DFT results

When a Ge substitutional on Zr complexed with a Hf substitutional on Zr in m-zirconium oxide is calculated with HSE06 (remark: shallow levels aren't counted), the q_max (most positive stable charge) is 1 e and the most negative thermodynamically stable charge state is -2 e. When a F substitutional on S complexed with a Se substitutional on S in 2H-molybdenum(IV) sulfide in P63/mmc, #194 is calculated with HSE06 (remark: shallow levels aren't counted), the q_max (most positive stable charge) is 1 e. We ran HSE06 on a C substitutional on N complexed with an interstitial F atom in wurtzite gallium(III) nitride in P63mc, #186 (remark: C_N–F_i(+1) can rearrange into a lower defect; the host may rearrange around C_N–F_i(+1); C_N–F_i can rearrange into a lower defect; shallow levels aren't counted) and found that its q_max (most positive stable charge) is 1 e. When a Mg substitutional on Hf complexed with a Ti substitutional on Hf in m-hafnium dioxide is calculated with HSE06 (remark: shallow levels aren't counted), the q_max (most positive stable charge) is 0 e.